amorphous SiO2 with 4.1×10¹⁴ OH/cm², reaction O-H* + SiPh(OMe)3 → O-SiPh(OMe)2* + MeOH (SiPh(OMe)3 = trimethoxy(phenyl)silane), 1.45 nm² slab cell, gas phase at 10 Pa by transition-state theory on rev-vdW-DF2//r2SCAN+rVV10 (remark: not checked against measurements; one patch of a glass that a learned potential made; the slab has a lower form) -> Arrhenius activation energy for desorption of the gaseous product at 250 °C 0.35 eV, log10[k_des(product) (s⁻¹)] at 250 °C 12.0
[Zn(NH3)2(OH)(H2O)2]⁺(aq), singlet, trigonal-bipyramidal structure by ωB97M-V/SMD//B3LYP-D4 with no outer waters -> IAO-derived charge on the zinc atom 1.53 e, average IAO charge per NH3 ligand 0.11 e, mean IAO partial charge on the H₂O ligands 0.04 e, IAO partial charge of the OH ligand -0.84 e, IAO partial charge of the most positively charged hydrogen atom 0.426 e